Simulation summary

| crystal | space group | functional | result |
|---|---|---|---|
| ZnFeGeO4 | P4122 | HSE | sizes of the largest moments within atomic spheres (Fe) 3.34 μB |
| Cu3B7O13Cl | F-43c | HSE | sizes of the largest moments within atomic spheres (Cu) 0.80 μB |
| Ba2 O6 Ta1 Ti1 | Immm | HSE | sizes of the largest moments within atomic spheres (Ti) 0.68 μB |
| KLiCoCl4 | P21/m | HSE | sizes of the largest moments within atomic spheres (Co) 2.59 μB |
| Ag6MgMo10O33 | P1 | HSE | sizes of the largest moments within atomic spheres (Mo) 0.40 μB |
| Bi1 Cr1 O6 Ti1 | P42nm | HSE | sizes of the largest moments within atomic spheres (Cr) 2.43 μB |
| AgMnP2O7 | P21/c | HSE | sizes of the largest moments within atomic spheres (Mn) 3.36 μB |
| Na2GaCrF8 | Cmmm | HSE | sizes of the largest moments within atomic spheres (Cr) 2.39 μB |